DFT results

| Crystal | Space group | Case | Functional | Conduction band minimum below the vacuum level [eV] |
|---|---|---|---|---|
| Mg3Zn2CdTe6 (10-10) | P31m, No. 157 | 6.7-Å-thick slab | r2SCAN meta-GGA | 3.15 |